Simulation summary

Formula & Method & Remark & Result \\
\hline
NiAl(111) (Pm-3m) on Ga2Te5(100) (I4/m) & r2SCAN+rVV10 & this method failed a lab check: work of separation & ideal work of separation 1.67 J/m^2 \\
P42/mmc PtS(112) on R-3 MnTiO3(10-14) & r2SCAN+rVV10 & - & ideal work of separation 1.25 J/m^2; minimum interfacial distance 2.05 Å; interfacial dipole 0.640 eV \\
CoAl(110) on Al2O3(11−20) (corundum structure) & r2SCAN+rVV10 & this method failed a lab check: a work of adhesion's change between two substrates & ideal work of separation 1.29 J/m^2; interfacial work of adhesion (bounded above by 2γ of the metal) 1.29 J/m^2; wetting angle 121 degrees \\
Sr2Ta2O7(010) (Cmcm) on ZnF2(100) (P4_2/mnm) & r2SCAN+rVV10 & - & ideal work of separation 0.567 J/m^2; minimum interfacial distance 2.00 Å; interfacial dipole -1.57 eV \\
Fm-3m SrTe(100) on P42/mnm MgTa2O6(100) & r2SCAN+rVV10 & - & ideal work of separation 0.846 J/m^2; minimum interfacial distance 2.42 Å; interfacial dipole -1.15 eV \\
Lu2SiO5(20-1) (C2/c) on Mg2Si(110) (Fm-3m), coincidence cell 2 & r2SCAN+rVV10 & - & ideal work of separation 1.26 J/m^2; minimum interfacial distance 1.98 Å; interfacial dipole -0.913 eV \\
LaSe(100) (Fm-3m) on AlTaO4(001) (Pbcn) & r2SCAN+rVV10 & this method failed a lab check: work of separation & ideal work of separation 1.22 J/m^2 \\
Nb5Si3(100) (I4/mcm) on ZrO2(001) (P4_2/nmc) & r2SCAN+rVV10 & this method failed a lab check: work of separation & ideal work of separation 2.02 J/m^2 \\
Cu(110) (Fm-3m) on MgCl2(0001) (P-3m1) & r2SCAN+rVV10 & this method failed a lab check: work of separation & ideal work of separation 0.289 J/m^2 \\
Ag(110) (Fm-3m) on SrCN2(01-12) (R-3m) & r2SCAN+rVV10 & this method failed a lab check: work of separation & ideal work of separation 0.803 J/m^2 \\
PtTe(0001) (R-3m) on MoB2(01-12) (R-3m) & r2SCAN+rVV10 & - & ideal work of separation 1.70 J/m^2; minimum interfacial distance 2.39 Å; Φ(PtTe) − Φ(MoB2) 0.589 eV \\
NbP(103) (I4_1md) on BeSe(110) (F-43m) & r2SCAN+rVV10 & this method failed a lab check: work of separation & ideal work of separation 0.609 J/m^2 \\